Ir(111) slab with a p(2×2) array of O adatoms in threefold fcc positions (¼ monolayer), surface Ir atom (bonded to 9 Ir, and to C of the adsorbate; 1.1 Å below the adsorbate-free surface's top heavy atom) beside intact adsorbed CoCp(CO)2, adsorbed at an areal density of 0.98/nm² / r2SCAN on r2SCAN+rVV10 geometries (remark: at best metastable, as a reacted form is lower; a bond of the surface opens) / Bader charge on Ir in the ground state 0.05 e